First-principles data

formula; space group; method; result
tetragonal Sc₂Cd; I4/mmm, No. 139; MACE-MPA-0 (machine-learned potential); lowest ω_opt(Γ) (< 0 if imaginary) 117.2 1/cm
tetragonal iron antimonate; I4₁md, No. 109; PET-OMat-S (machine-learned potential); lowest ω_opt(Γ) (< 0 if imaginary) 75.05 1/cm
cubic PtCo₃; Pm-3m, No. 221; EAM (force field); lowest ω_opt(Γ) (< 0 if imaginary) 150.4 1/cm
tetragonal Y₂HfN₂S₂; I4/mmm, No. 139; MACE-MPA-0 (machine-learned potential); lowest ω_opt(Γ) (< 0 if imaginary) -136.2 1/cm
orthorhombic Hf₃PbO; Cmcm, No. 63; SevenNet-0 (machine-learned potential); lowest ω_opt(Γ) (< 0 if imaginary) 49.23 1/cm
orthorhombic carbon dioxide; Pbcn, No. 60; HSE06+D3; lowest ω_opt(Γ) (< 0 if imaginary) 19.52 1/cm
LuSbO4; I41/a; DFT-PBEsol; "lowest ω_opt(Γ) (< 0 if imaginary) 40.06 1/cm; ε_∞ (isotropic average) 4.818; directionally averaged long-wavelength refractive index 2.195; birefringence n_∥ − n_⊥ relative to the optic axis -0.055"
V6WCr; P4/mmm; SevenNet-l3i5 (machine-learned potential); lowest ω_opt(Γ) (< 0 if imaginary) 70.94 1/cm